Calculated properties

## α-cristobalite SiO2(101) with a single-silanol density of 4.9 nm⁻², band of the C-H stretch of CH bonded to two C and Hf (4 modes per cell) at the reacting site after the step O-H* + Hf(MeCp)2Me(OMe) → O-Hf(MeCp)Me(OMe)* + MeCpH, 1.6 nm² surface cell
rev-vdW-DF2 results
remark: the product may have lower forms
bond length averaged over the stretching bonds: 1.090 angstrom

## β-Si3N4(0001) (NH2: 6.0 nm⁻², NH: 6.0 nm⁻²), band of the N-H stretch of NH bonded to two Si (one mode per cell) at the reacting site before the step N-HfCl(NH2)2* + NH3 → N-Hf(NH2)3* + HCl (earlier: HfCl4 binds at N-H and loses Cl as HCl, then NH3 replaces the grafted group's Cl with NH2, releasing HCl (twice)), 1.5 nm² surface cell
r2SCAN+rVV10 results
bond length averaged over the stretching bonds: 1.018 angstrom
bond-projected interatomic force constant in Cartesian coordinates: 39.4 eV/Å²

## Si(111) with adsorbed H covering the rest of the surface, band of the antisymmetric B-H stretch of BH3 bonded to Si (one mode per cell) at the reacting site after the step B2H6(g) → BH3* + BH3(g) (at two neighbouring top atoms (bare Si and bare Si)), 1.2 nm² surface cell
rev-vdW-DF2 results
remark: the product may have lower forms
bond length averaged over the stretching bonds: 1.216 angstrom

## bare molybdenum (110) substrate, band of the C-H stretch of CH3 bonded to three Mo (the highest in wavenumber of 3 such; one mode per cell) at the reacting site after the step InMe3 → InMe2* + Me*, 1.1 nm² surface cell
GGA-PBEsol results
remark: the product may have lower forms
bond length averaged over the stretching bonds: 1.126 angstrom

## AlN(10-10), clean surface, band of the symmetric C-H stretch of CH3 bonded to N (6 modes per cell) at the reacting site after the step Hf(NMe2)4 → Hf(NMe2)3* + NMe2*, 0.9 nm² surface cell
HSE06-D3(BJ) results
remark: the product may have lower forms
bond length averaged over the stretching bonds: 1.099 angstrom

## a-HfO2 (6.7 OH/nm²), band of the O-H stretch of hydrogen-bonded OH bonded to two Hf (one mode per cell) at the reacting site before the step O-H* + SiMe3(NMe2) → O-SiMe3* + HNMe2, 1.2 nm² surface cell
r2SCAN+rVV10 results
remark: one small patch, and a learned potential made the glass
bond length averaged over the stretching bonds: 0.978 angstrom
bond-projected interatomic force constant in Cartesian coordinates: 43.0 eV/Å²
dHB(H···O): 2.18 angstrom

## bare iridium (111) substrate, band of the symmetric N-C stretch of CH3 bonded to N (4 modes per cell) at the reacting site after the step Ti(NMe2)4 → Ti(NMe2)3* + NMe2*, 1.0 nm² surface cell
rev-vdW-DF2 results
remark: the product may have lower forms
bond length averaged over the stretching bonds: 1.467 angstrom

## a-InGaZnO4 (6.9 OH/nm²), band of the symmetric C-H stretch of CH3 bonded to Ga (one mode per cell) at the reacting site after the step O-GaMe2* + H2O → O-GaMe(OH)* + CH4 (earlier: GaMe3 binds at O-H and loses Me as CH4), 1.2 nm² surface cell
rev-vdW-DF2 results
remark: one small patch, and a learned potential made the glass; the product may have lower forms
bond length averaged over the stretching bonds: 1.099 angstrom

## H-passivated Ge(100)-2×1 surface made up of H–Ge–Ge–H dimers, band of the C-C stretch of CH3 bonded to C (mixed with the rock of CH3 bonded to C; one mode per cell) at the reacting site after the step Ge-H* + Hf(NEtMe)4 → Ge-NEtMe* + HfH(NEtMe)3, 1.3 nm² surface cell
rev-vdW-DF2 results
remark: the product may have lower forms
bond length averaged over the stretching bonds: 1.527 angstrom

## hydroxylated α-Al2O3(0001) (15.3 bridging OH/nm²), band of the antisymmetric C-H stretch of CH3 bonded to Si (6 modes per cell) at the reacting site before the step O-SiMe3* + Al2Me6 → O-Al2Me5* + SiMe4 (earlier: SiMe3(NMe2) binds at O-H and loses NMe2 as HNMe2), 1.4 nm² surface cell
rev-vdW-DF2 results
bond length averaged over the stretching bonds: 1.104 angstrom

## Si0.5Ge0.5(100) with every dimer's Si capped by OH and its Ge by H, the OH groups on alternate sides of the row, band of the O-H stretch of OH bonded to Si (one mode per cell) at the reacting site after the step O-H* + Hf(NMe2)4 → O-Hf(NMe2)3* + HNMe2, 1.2 nm² surface cell
rev-vdW-DF2 results
remark: one random arrangement of the alloy; the product may have lower forms
bond length averaged over the stretching bonds: 0.973 angstrom

## θ_O = 0.5 ML on W(110), threefold hollow sites, (2×1), band of the symmetric N-C stretch of CH3 bonded to N (one mode per cell) at the reacting site after the step SiMe3(NMe2) → SiMe3* + NMe2*, 1.1 nm² surface cell
rev-vdW-DF2 results
remark: the product may have lower forms
bond length averaged over the stretching bonds: 1.476 angstrom

## bare Ru(0001), band of the antisymmetric Mo-F stretch of F bonded to Mo and Ru (mixed with the Ru-F stretch of F bonded to Mo and Ru; skeletal bend at Mo bonded to five F and three Ru; the lower in wavenumber of 2 such; one mode per cell) at the reacting site after the step MoF6 → MoF5* + F*, 1.0 nm² cell
GGA-PBEsol results
remark: the product may have lower forms
bond length averaged over the stretching bonds: 2.101 angstrom